DFT results

At the rVV10 level, Pd2TeSeO6 (space group Cm) (remark: doubtful) shows a hole mass (harmonic mean over directions) of 2.350 m_e.

At the r2SCAN level, CuAgHPS4 (space group P1) (remark: doubtful) shows a hole mass (harmonic mean over directions) of 1.311 m_e.

At the LDA level, a sheet of ZrSnSe4 (space group P21/m) (1 layer) shows a hole mass (harmonic mean over directions) of 0.261 m_e.

According to r2SCAN, HgZnSe2 (space group Pna21) has a hole mass (harmonic mean over directions) of 0.152 m_e.